Simulation summary

* NiSc (100) [No. 221], top layer Ni, then Sc: DFT (r2SCAN) WF 4.42 eV